Simulation summary

Fe2Co2Ni3Au5 (Cm, no. 8) by PBEsol -> average bond length from Ni to its 12 closest atoms 2.678 Å, average bond length from Au to its 12 closest atoms 2.685 Å
Li6TaNb4VCo6Al6 (P1) by PET-OMat-S (machine-learned potential) -> shear sound speed (polycrystalline) 3.272 km/s, elastic-constant Debye temperature TD 456.6 K
Au3Cu (R-3m), (11-20) surface, 8.5 Å film by EAM (force field) -> surface energy σ 1.24 J/m²
TiVCl6 (C2/m) by r2SCAN+D3(BJ) -> a 6.137 Å, cell length b 10.63 Å, cell length c 5.883 Å
Ti2NiPd (Cmmm) by EAM (force field) (remark: doubtful: it relaxed to a cell whose proportions differ from the given one's by over 8%) -> volume per atom 15.4 A^3/atom
calcium iridate (Cmcm, no. 63), Se on the O site (4-fold site), sublattice concentration 1/18 by HSE03 -> DOS near EF (about ±0.4 eV) 0.301 states/eV per atom
Ni2Cu2In3 (Fmm2, no. 42) by r²SCAN -> theoretical Eg 0.00 eV
Zn4STe3 (I-42m), (100) surface, 14.7 Å film by HSE06 -> electron affinity (EA) 3.42 eV